r²SCAN+rVV10 run on amorphous Hf2Si2O5N2, reaction Hf-O + HBr → Hf-Br + H-O of one molecule with one Hf-O bond, at one 2.02 Å bond picked for a low transition state, with the attacked Hf bonded to 3 O and 2 N, and the leaving O to 1 Si and 1 Hf at an angle of 104° to the bond, with the molecule beside it, before it reacts (remark: a learned potential made the glass) finished: Bader charge on the attacked Hf atom = 2.53 e, Bader charge q(O) of the leaving atom = -1.50 e, AIM charge on the bromine atom from the reactant molecule = -0.18 e, Bader charge q(H) of the transferred atom = 0.22 e
r²SCAN+rVV10 run on HfAl₂O₅ (amorphous), reaction Hf-O + H2 → Hf-H + H-O of one molecule with one Hf-O bond, at one 1.93 Å bond picked for a low transition state, with the attacked Hf bonded to 7 O, and the leaving O to 2 Hf at an angle of 150° to the bond, before the molecule comes (remark: a learned potential made the glass) finished: Bader charge on the attacked Hf atom = 2.61 e, Bader charge q(O) of the leaving atom = -1.25 e